| formula | system | method | remark | film thickness from the topmost atom of the uncoated substrate to the topmost atom of the monolayer, ignoring hydrogen [Å] |
|---|---|---|---|---|
| bare tetragonal SrTiO3(001), SrO-ended | ordered monolayer of the phosphonic acid C4H11O3P (R-PO(OH)2 → RPO3H* + H*, R = butyl, H* on a surface anion), coverage 4.95 molecules nm⁻², 3 per surface cell | rev-vdW-DF2 | this kind of calculation missed its lab check | 8.0 |